We ran DFT-HSE06 on W<sub>2</sub>Mo<sub>8</sub>Cr (100) in C2/m, No. 12 (slab thickness = 22.9 Å) and found that its work function is 4.24 eV.
When the (100) surface of CaLa2Pt2 in P4/mbm (11.9 Å film) is calculated with DFT-r2SCAN, the work function is 2.76 eV.
When the (001) surface of lacunar spinel V4GeSe8 in F-43m (10.0 Å film) is calculated with DFT-PBEsol, the work function is 4.80 eV.
We ran DFT-r2SCAN on a (100)-cut slab of CaFeNiAs<sub>2</sub> (ca. 8 Å thick, outermost arsenic exchanged for antimony) (remark: doubtful) and found that its work function is 4.23 eV.
We ran v2-sregTM on Ca<sub>2</sub>Pd<sub>2</sub>Bi (100) in P4/mbm, No. 127 (slab thickness = 3.9 Å) and found that its work function is 3.00 eV.
When L12-ordered Fe<sub>3</sub>Pt (311) (slab thickness = 6.6 Å) is calculated with DFT-PBEsol, the work function is 4.59 eV.
When UBiTe (100) in P4/nmm, No. 129 (slab thickness = 4.3 Å) is calculated with vdW-DF2, the work function is 4.51 eV.
When La<sub>2</sub>O (110) in P4/mmm, No. 123 (slab thickness = 12.8 Å) is calculated with HISS, the work function is 2.37 eV.
We ran DFT-PBEsol on CaCoSb<sub>2</sub> (100) in P4/nmm, No. 129 (slab thickness = 8.5 Å) and found that its work function is 3.82 eV.
We ran DFT-HSE06 on Ti<sub>5</sub>Ta (10-10) in P-62m, No. 189 (slab thickness = 17.4 Å) and found that its work function is 3.17 eV.
We ran r2SCAN+SOC on HfNbCSn (10-10) in P6<sub>3</sub>mc, No. 186 (slab thickness = 8.4 Å) and found that its work function is 3.85 eV.
When a (110)-cut slab of Pd<sub>8</sub>Cu (t<sub>film</sub> ≈ 12 Å, surface ∥ parent {100}_cubic, outermost Pd → Ni) is calculated with DFT-HSE06, the work function is 4.06 eV.
When FePTe (001) in P2<sub>1</sub>/c, No. 14 (slab thickness = 11.0 Å) is calculated with DFT-r2SCAN, the work function is 4.73 eV.
We ran DFT-r2SCAN on HfZr<sub>2</sub> (10-10) in P6/mmm, No. 191 (slab thickness = 4.3 Å) and found that its work function is 3.40 eV.
We ran DFT-HSE06 on the (10-10) surface of Ag5Se in P-62m (8.7 Å film) and found that its work function is 4.06 eV.
When a (010)-cut slab of Co<sub>2</sub>Ni<sub>3</sub>As<sub>2</sub> (slab thickness of about 11 Å, indexed in the ordered cell, Co atoms nearest the surface replaced with Ru) is calculated with DFT-r2SCAN (remark: doubtful: a missing or small moment may come from starting with too little spin, or none), the work function is 4.45 eV.
We ran r2SCAN+SOC on BaRhPtIn<sub>2</sub> (100) in P4/nmm, No. 129 (slab thickness = 7.0 Å) and found that its work function is 3.60 eV.
We ran DFT-r2SCAN on SrZnSn<sub>2</sub> (010) in P2<sub>1</sub>/m, No. 11 (slab thickness = 6.8 Å) and found that its work function is 4.04 eV.
When the (001) surface of TaNbC2 in I41/amd (4.4 Å film) is calculated with DFT-PBEsol (remark: doubtful), the work function is 3.38 eV.
When TiV<sub>2</sub>Mn (100) in Immm, No. 71 (slab thickness = 7.3 Å) is calculated with DFT-PBEsol, the work function is 3.69 eV.
We ran MVS on Zr<sub>2</sub>AuZn (110) in P4/mmm, No. 123 (slab thickness = 6.6 Å) and found that its work function is 3.84 eV.
When ZrTaC<sub>2</sub> (100) in P4/nmm, No. 129 (slab thickness = 4.8 Å) is calculated with vdW-DF-cx, the work function is 3.40 eV.
When LuLaO<sub>2</sub> (11-20) in R-3m, No. 166 (slab thickness = 8.4 Å) is calculated with DFT-r2SCAN, the work function is 3.01 eV.
When the (001) surface of CaPdIn2 in Cmcm (15.5 Å film) is calculated with vdW-DF2, the work function is 4.01 eV.